Crystal, Symmetry, Method, Result
Tl₂Pb₃Se₄, "P-3m1, trigonal", r²SCAN+rVV10, density 8.35 g/cm³; energy above competing phases 1 meV/atom; cohesive energy 3.35 eV/atom
Co₂CrCl₆, "C2/m, monoclinic", r²SCAN+U+rVV10, density 3.30 g/cm³; energy above competing phases 23 meV/atom